At the MACE-MPA-0 (machine-learned potential) level, SnC (space group P63/mmc) (remark: doubtful: it relaxed to a cell whose proportions differ from the given one's by over 8%) shows a G_VRH of 49.45 GPa, a polycrystalline Young's modulus (Hill) of 133.1 GPa, a C11 of 256.6 GPa, a C12 of 183.5 GPa, a C13 of 92.46 GPa and a C33 of 151.1 GPa.
According to GGA-PBE, chalcopyrite CuGaSe2 (biaxially strained by +1.5% in the (001) plane, cell otherwise fixed) (remark: doubtful: the gap is so narrow that the bands may be crossed or inverted) has a calculated Eg of 0.13 eV. Experiment gives unstrained CuGaSe2 (chalcopyrite, I-42d) a band gap of 1.67 eV (direct).